DFT results

- pristine cobalt (0001) substrate, surface Co atom (bonded to 9 Co, and to Cl of the adsorbate; level with the adsorbate-free surface's top heavy atom; one of 6 alike) beside reacted SOCl2 (split into S (on Co), O (on Co) and 2 × Cl (on Co)), coverage 1.19 × 10¹⁴ cm⁻²: r²SCAN on r²SCAN+rVV10 geometries (remark: other products may be lower) Bader atomic charge q(Co) in the electronic ground state 0.13 e, final-state partial charge on Co from Bader analysis, including the charge of the core hole 0.00 e, local spin magnetic moment on Co in the ground state 1.84 μB, local spin moment m_s(Co) with the core hole present 0.53 μB, difference between the highest and lowest initial-state Co 2p3/2 shifts of like atoms 0.05 eV